Q: What does r2SCAN+rVV10 give for SrY2ZnO5 in P4/ncc?
A: The E_form is -3.20 eV/atom.

Q: What does r2SCAN+rVV10 give for RhAu3Sb2 in P21/c?
A: The E_form is -0.12 eV/atom.

Task: estimate the r2SCAN+rVV10 result for PdAs2S4 in R-3m.
Answer: E_form -0.16 eV/atom

Task: estimate the vdW-DF-cx result for GeSbTe3 in R3m.
Answer: E_form -0.08 eV/atom